With LDA, we obtain for monoclinic TaNb₂W₃Al₂ [C2] a DOS near EF (about ±0.2 eV) of 0.983 states/eV per atom.

With HSE06, we obtain for orthorhombic Pd₆AgAl₂ [Fmmm] an E_form of -0.68 eV/atom.

With MGGAC, we obtain for Bi3SbS2Te4 [R3m] (-1.2% biaxial strain in the (0001) plane) a calculated smallest valence-to-conduction band gap at the same k-point of 1.264 eV.

Calculations on rhombohedral RuYF₆ [R-3m] with PBEsol+DMFT yield a largest paramagnetic-state d-shell local moment at long times of 0.965 μB and a maximum instantaneous local moment of a d shell of 1.242 μB.

Calculations on hexagonal ScP [P6₃/mmc] with PET-OMat-S (machine-learned potential) yield an elastic stiffness constant C44 of 73.60 GPa, a Voigt-Reuss-Hill Poisson ratio ν_VRH of 0.227, a longitudinal sound speed in the polycrystalline material of 7.484 km/s, a transverse wave speed cT in a polycrystalline solid of 4.449 km/s and an elastic Debye temperature θD of 545.7 K.

With r2SCAN, we obtain for CmSe2 [P4/nmm] a volume of 23.8 Å^3/atom.

With PBEsol, we obtain for trigonal Ti₂SiMoC₄ [P3m1] a volume of 12.1 Å^3/atom.

With PBEsol, we obtain for cubic Ni₈N [Fm-3m] (+1% uniaxial strain along [001]) a strain energy of 0.537 meV per atom and a uniaxial stress σ (positive in tension) of 1.698 GPa.